First-principles data

NiSc7Br12 [R-3, rhombohedral] / r2SCAN+rVV10 / mass per unit volume 4.28 g/cm^3 / formation energy ΔE_cp relative to the most competing phases -6 meV per atom / cohesive energy of the solid 4.31 eV/atom